We ran Eliashberg theory (on r2SCAN's linear response, with PBEsol's spin-orbit correction) on NiPd₂Te₂ [Ibam] and found that its r2SCAN λ⟨ω²⟩ with spin-orbit correction where applied is 66 meV² and its ω_log is 9.8 meV.
We ran r2SCAN meta-GGA on Sc₄As₃S [Cmmm] and found that its r2SCAN λ⟨ω²⟩ with spin-orbit correction where applied is 134 meV² and its ω_log is 25.0 meV.
When YThN₂ [P4/mmm] is calculated with Eliashberg theory (on r2SCAN's linear response, with PBEsol's spin-orbit correction), the r2SCAN λ⟨ω²⟩ with spin-orbit correction where applied is 476 meV² and the Allen-Dynes logarithmic average frequency ωln (r2SCAN, any SOC correction included) is 30.6 meV.
We ran r2SCAN meta-GGA on LaAg10Al2 [Fmmm] and found that its r2SCAN λ⟨ω²⟩ with spin-orbit correction where applied is 77 meV², its Allen-Dynes logarithmic average frequency ωln (r2SCAN, any SOC correction included) is 10.0 meV and its Bc(0 K) is 0 mT.
We ran r2SCAN meta-GGA on CaNi5Si2 [Immm] and found that its r2SCAN λ⟨ω²⟩ with spin-orbit correction where applied is 176 meV², its Allen-Dynes logarithmic average frequency ωln (r2SCAN, any SOC correction included) is 19.1 meV and its pair-breaking current density in the absence of defects is 0.00 MA/cm².
When La₃Ta₂N₆ [I4/mmm] is calculated with Eliashberg theory (on r2SCAN's linear response, with PBEsol's spin-orbit correction), the r2SCAN λ⟨ω²⟩ with spin-orbit correction where applied is 563 meV² and the ω_log is 24.9 meV.
When CaAu₁₀Al₂ [Fmmm] is calculated with Eliashberg theory (on r2SCAN's linear response, with PBEsol's spin-orbit correction), the r2SCAN λ⟨ω²⟩ with spin-orbit correction where applied is 63 meV² and the Allen-Dynes logarithmic average frequency ωln (r2SCAN, any SOC correction included) is 5.3 meV.
We ran r2SCAN meta-GGA on β-calcium and found that its r2SCAN λ⟨ω²⟩ with spin-orbit correction where applied is 29 meV² and its Allen-Dynes logarithmic average frequency ωln (r2SCAN, any SOC correction included) is 7.5 meV.
We ran Eliashberg theory (on r2SCAN's linear response, with PBEsol's spin-orbit correction) on Hf₂AsTe₂ [R-3m] and found that its r2SCAN λ⟨ω²⟩ with spin-orbit correction where applied is 77 meV² and its Allen-Dynes logarithmic average frequency ωln (r2SCAN, any SOC correction included) is 11.5 meV.
We ran Eliashberg theory (on r2SCAN's linear response, with PBEsol's spin-orbit correction) on hafnium tritelluride (HfTe₃) [P2₁/m] and found that its r2SCAN λ⟨ω²⟩ with spin-orbit correction where applied is 89 meV² and its Allen-Dynes logarithmic average frequency ωln (r2SCAN, any SOC correction included) is 9.9 meV.
When scandium monoxide (ScO) [Pmmn] is calculated with r2SCAN meta-GGA, the r2SCAN λ⟨ω²⟩ with spin-orbit correction where applied is 330 meV², the Allen-Dynes logarithmic average frequency ωln (r2SCAN, any SOC correction included) is 33.1 meV and the Bc(0 K) is 0 mT.
When Sc₃ZrN₃ [I-43m] is calculated with r2SCAN meta-GGA, the r2SCAN λ⟨ω²⟩ with spin-orbit correction where applied is 425 meV² and the ω_log is 30.4 meV.
When Sc₂HfN₃ [P-3m1] is calculated with Eliashberg theory (on r2SCAN's linear response, with PBEsol's spin-orbit correction), the r2SCAN λ⟨ω²⟩ with spin-orbit correction where applied is 861 meV² and the ω_log is 40.7 meV.
When Zr₂TaC₂ [C2/c] is calculated with Eliashberg theory (on r2SCAN's linear response, with PBEsol's spin-orbit correction), the r2SCAN λ⟨ω²⟩ with spin-orbit correction where applied is 656 meV² and the Allen-Dynes logarithmic average frequency ωln (r2SCAN, any SOC correction included) is 30.0 meV.
When Ti₄C₃N [R-3m] is calculated with r2SCAN meta-GGA, the r2SCAN λ⟨ω²⟩ with spin-orbit correction where applied is 766 meV² and the ω_log is 46.1 meV.
When ZrRh [Cmcm] is calculated with r2SCAN meta-GGA, the r2SCAN λ⟨ω²⟩ with spin-orbit correction where applied is 59 meV² and the ω_log is 12.3 meV.
We ran Eliashberg theory (on r2SCAN's linear response, with PBEsol's spin-orbit correction) on WRh₃ [P6₃/mmc] and found that its r2SCAN λ⟨ω²⟩ with spin-orbit correction where applied is 208 meV² and its ω_log is 20.9 meV.
When Cu₅In [P-62m] is calculated with r2SCAN meta-GGA, the r2SCAN λ⟨ω²⟩ with spin-orbit correction where applied is 59 meV² and the Allen-Dynes logarithmic average frequency ωln (r2SCAN, any SOC correction included) is 12.0 meV.
We ran r2SCAN meta-GGA on Ca₂Pd₃ [Immm] and found that its r2SCAN λ⟨ω²⟩ with spin-orbit correction where applied is 32 meV² and its Allen-Dynes logarithmic average frequency ωln (r2SCAN, any SOC correction included) is 11.6 meV.
We ran Eliashberg theory (on r2SCAN's linear response, with PBEsol's spin-orbit correction) on La₂SnAs [Cmcm] and found that its r2SCAN λ⟨ω²⟩ with spin-orbit correction where applied is 63 meV² and its Allen-Dynes logarithmic average frequency ωln (r2SCAN, any SOC correction included) is 9.6 meV.
We ran r2SCAN meta-GGA on Y2NiP2 [P63/mmc] and found that its r2SCAN λ⟨ω²⟩ with spin-orbit correction where applied is 135 meV² and its ω_log is 19.9 meV.
We ran r2SCAN meta-GGA on Sc₃TiN₄ [Cmmm] and found that its r2SCAN λ⟨ω²⟩ with spin-orbit correction where applied is 758 meV² and its Allen-Dynes logarithmic average frequency ωln (r2SCAN, any SOC correction included) is 42.2 meV.
We ran r2SCAN meta-GGA on Ti₃B₄ [Immm] and found that its r2SCAN λ⟨ω²⟩ with spin-orbit correction where applied is 632 meV² and its Allen-Dynes logarithmic average frequency ωln (r2SCAN, any SOC correction included) is 45.2 meV.
When cubic dititanium carbide is calculated with r2SCAN meta-GGA, the r2SCAN λ⟨ω²⟩ with spin-orbit correction where applied is 312 meV² and the Allen-Dynes logarithmic average frequency ωln (r2SCAN, any SOC correction included) is 32.2 meV.